Calculated properties

Compound; Symmetry; System; Functional; Remark; Result
AuAg; I4₁/amd, no. 141; -; PBEsol; -; phonon-limited resistivity at 300 K 2.5 μΩ cm
Rh₂AlB₂; I4/mmm, no. 139; -; PBEsol; -; "density of states within about 0.2 eV of the Fermi level 0.356 states/eV per atom; Drude plasma energy (mean over directions) 4.305 eV; Drude plasma energy (in the basal plane) 4.910 eV; Drude plasma energy (along c) 2.719 eV; resistivity times mean free path, ρλ (mean over directions) 12.06 10⁻¹⁶ Ω m²; resistivity times mean free path, ρλ (in the basal plane) 9.168 10⁻¹⁶ Ω m²"
PtAg₃; Pm-3m, no. 221; +2% uniaxial deformation along [001]; HSE06; -; calculated band gap 0.00 eV
VFe₄; I4/mmm, no. 139; -; SCAN; doubtful; "density of states within about 0.2 eV of the Fermi level 0.533 states/eV per atom; spin polarisation near the Fermi level -14.07 %; largest spin moment on one atom 2.636 μB"
Hf₄Nb₄InSn; Cmmm, no. 65; -; PBEsol; -; volume 19.6 Å³/atom
WMo₃SSe₇; P3m1, no. 156; -; PET-OMAD-S+D3(BJ) (machine-learned potential); -; lowest optical phonon at the zone centre (negative if imaginary) 22.77 cm⁻¹
Ge3TiO8; Pmmm; on the lattice of Ge3SiO8; HSE06; -; calculated smallest direct gap 3.332 eV
BaSrCdP₂; Cmc2₁, no. 36; -; PBEsol; without LO-TO splitting; highest zone-center phonon frequency 259 cm-1
PdAg₅; Cmmm, no. 65; +1.6% equibiaxial strain in (100); PET-MAD-S 1.6 (machine-learned potential); without LO-TO splitting; highest zone-center phonon frequency 161 cm-1
FrRbAg₂Te₂; P-3m1, no. 164; under an applied pressure of 4.5 GPa; AM05; -; volume 31.1 Å³/atom
Al₆PAs₄Sb; P3m1, no. 156; -; PBEsol; without LO-TO splitting; highest zone-center phonon frequency 426 cm-1
Cd5Ag; P-6m2; on the lattice of Au5Ag; vdW-DF-cx; doubtful; density of states within about 0.2 eV of the Fermi level 0.237 states/eV per atom
ordered Mg₀.₆Zn₀.₄Te; I-4m2, no. 119; -; HSE06; -; "density 4.392 g/cm³; mean distance to the nearest neighbour 2.725 Å; lattice constant a 4.466 Å; lattice constant c 31.91 Å; mean distance from the Mg site to its 4 nearest neighbours 2.785 Å"
CdO; Fm-3m, no. 225; ε = -2.4% along [001], all other strain components zero; PET-OMat-S (machine-learned potential); -; "energy relative to the unstrained cell 4.732 meV/atom; uniaxial stress, positive in tension -4.821 GPa"
Sn₂HfSiO₆; R3, no. 146; -; rVV10; -; "elastic constant C13 16.01 GPa; elastic constant C33 27.88 GPa; elastic constant C44 13.27 GPa; Poisson's ratio (Hill average) 0.249"
CsTiO₆I; P312, no. 149; -; r2SCAN+D3(BJ); -; static dielectric constant 9.3